Simulation summary

We ran r²SCAN on C6 Ca2 Li5 Mg5 P6 (P3m1, #156) and found that its calculated E$_g$ is 0.00 eV.

When beta-gallium selenide is calculated with HSE, the calculated E$_g$ is 1.67 eV. Experimentally, it has a band gap of 2.09 eV (hexagonal).